{"compound": "SiH3 on Si(111) whose top Si atoms each carry one H", "system": "non-dissociative adsorption, θ = 0.87 nm⁻²", "method": "RPBE-D3//r2SCAN+rVV10", "remark": "not checked against measurements; at best metastable, as a reacted form is lower in r2SCAN+rVV10", "adsorption energy (negative if bound) [eV]": -0.18}
{"compound": "HI* on cod-precovered Ru(0001) (1.3 cod/nm²)", "system": "1.59 nm² cell, cod: 1,5-cyclooctadiene", "method": "rev-vdW-DF2", "remark": "this method missed its lab check on clean surfaces", "adsorption energy (negative if bound) [eV]": -0.75}